Formula & Space group & System & Theory & Remark & Result \\
\hline
cinnabar-type HgSe & - & H at an interstitial site (H$_{\mathrm{i}}$) & r²SCAN+rVV10 with HSE06 band edges & further charges may be stable & charge-state transition level (+/−) referenced to the VBM 1.35 eV; charge-state transition level (+/−) under the CBM 0.07 eV \\
GaInAg$_2$S$_4$ & I-4 & vacant S site (VS) & DD-RSH-CAM & - & charge-state transition level (2+/0) referenced to the VBM 1.08 eV; charge-state transition level (2+/0) under the CBM 1.27 eV; charge-state transition level (0/−) referenced to the VBM 2.24 eV; charge-state transition level (0/−) under the CBM 0.11 eV \\
Ga$_2$MgBa$_2$P$_4$ & C2/m & substitutional Si on the Ga site (SiGa) & r²SCAN with HSE06 band edges & - & charge-state transition level (+/0) referenced to the VBM 0.90 eV; charge-state transition level (+/0) under the CBM 0.01 eV \\
rock-salt SrS & Fm-3m & substitutional O on the S site (OS) & HSE06 & - & charge-state transition level (2+/0) referenced to the VBM 0.24 eV; charge-state transition level (2+/0) under the CBM 3.21 eV \\
4H-SiC & P63mc & S on C's site next to interstitial C & r2SCAN & S_C–C_i(0) has rearranged away from the named sites; S_C–C_i(-1) has rearranged away from the named sites & charge-state transition level (0/−) referenced to the VBM 2.51 eV \\
Ca$_3$B$_2$N$_4$ & Pnnm & substitutional Be on the B site (BeB), Wyckoff position 8h (0.24, 0.0, 0.26) & r²SCAN with HSE06 band edges & further charges may be stable & charge-state transition level (0/−) referenced to the VBM 1.00 eV; charge-state transition level (0/−) under the CBM 2.57 eV \\
ZnMgSrF$_6$ & P-31c & H at an interstitial site (H$_{\mathrm{i}}$) & r²SCAN with HSE06 band edges & - & charge-state transition level (+/−) referenced to the VBM 5.36 eV; charge-state transition level (+/−) under the CBM 2.50 eV \\
LiTaF6 & R-3 & Li vacancy & r²SCAN with HSE06 band edges & - & charge-state transition level (+/0) referenced to the VBM 1.29 eV; charge-state transition level (+/0) under the CBM 7.32 eV; charge-state transition level (0/−) referenced to the VBM 1.53 eV; charge-state transition level (0/−) under the CBM 7.08 eV \\